First-principles data

zinc selenide (ZnSe), boron on the selenium site (B_Se), charge -1, 2 unpaired electrons / HSE06 (remark: its small supercell probably lowers the symmetry; from a small supercell, whose images affect the defect strongly) / distance from B to Zn (the 4 nearest Zn): 2.14 Å / stretching force constant between B and Zn (the 4 nearest Zn): 4.3 eV/Å²